{"formula": "WO₃ (tungstic oxide)", "sg": "Im3̄", "case": "Mo_W, sublattice concentration 1/8", "xc": "r2SCAN", "calculated largest gap near EF [eV]": 0.678, "calculated occupied-unoccupied gap [eV]": 0.678, "expt.": "undoped WO3 (monoclinic, P21/c): band gap 2.8 eV"}
{"formula": "phenacite-type germanium(IV) nitride (0001)", "case": "7.7 Å slab", "xc": "HSE06@PBE", "conduction band minimum below the vacuum level [eV]": 4.74}
{"formula": "Mg2AgZn", "sg": "Fm-3m", "case": "neutral Zn-on-Mg antisite, 32-atom cell, from the pure elements", "xc": "PET-MAD-S 1.6 (machine-learned potential)", "E_f [eV]": 0.40}
{"formula": "hafnium zirconium niobium nitride Hf₃ZrNb₄N₈", "sg": "P6̄m2", "case": "O_N (next to 3 Hf and 3 Nb), sublattice concentration 1/16", "xc": "r2SCAN+D3(BJ)", "energy of substitution [eV]": -1.14}
{"formula": "CSi7", "sg": "P3m1", "xc": "PBEsol", "ΔHf [eV atom⁻¹]": 0.24}
{"formula": "PtNiGeSi (1 1 0)", "sg": "Pmm2", "case": "9.5 Å slab", "xc": "PBEsol", "nearest-neighbor distance averaged over all atoms [Å]": 2.357, "separation of the film's two opposite outermost atomic planes [Å]": 7.368, "shortest interatomic distance d_min [Å]": 2.275}
{"formula": "Rh-Ni-Al compound RhNiAl₂", "sg": "P4/mmm", "xc": "PBE", "remark": "without LO-TO splitting", "highest optical phonon frequency at Γ [cm⁻¹]": 384}
{"formula": "indium gallium oxide InGaO₂", "sg": "R3m", "xc": "LDA", "V/N [A^3/atom]": 14.2}